Computed values

crystal, system, theory, remark, "ΔE_FS of a substitutional solute, bulk NiAl site to NiAl fracture surface (negative if bound) [eV]"
Cl substituting for Al at the coincidence interface of NiAl(110) with N-terminated wurtzite AlN(000-1), "one solute atom per 0.93 nm², matched at 8:11 surface cells, rotated by 12.4°, AlN strained by 3.7% and -2.7%", r²SCAN, "not checked against measurements; an idealized interface, with no sites tried inside the AlN; the conductor would break within itself first", -5.98
phosphorus substituting for nickel at the coincidence interface of NiAl(110) with two graphene layers, "interfacial area of 1.04 nm² per solute, 9:20 surface-cell matching, rotated 30°, strains of 0.8% and -1.2% applied to the graphene", r²SCAN+rVV10, "not checked against measurements; an idealized interface, with no sites tried inside the graphene", -1.96